Computed values

DFT-LDA run on HfMoCo4 [F-43m] (remark: doubtful: it includes the strain energy of another functional's geometry) finished: formation energy = -0.23 eV/atom
r²SCAN run on Ca4AsSeSCl [I-4m2] finished: formation energy = -2.17 eV/atom
BLYP run on NaBaLaWO6 [F-43m] finished: formation energy = -2.93 eV/atom
GGA-PBEsol run on Ti2Ru3PtAl2 [P4/mmm] finished: formation energy = -0.84 eV/atom
optB86b-vdW run on Hf3PtZn2 [P-3m1] finished: formation energy = -0.43 eV/atom
HSE run on Cd2InN [P6_3/mmc] (remark: doubtful: it includes the strain energy of another functional's geometry) finished: formation energy = 0.49 eV/atom
r²SCAN run on PtPN [P2_13] finished: formation energy = -0.37 eV/atom
PET-OMAD-S (machine-learned potential) run on CsGaS2 [C2] finished: formation energy = -1.07 eV/atom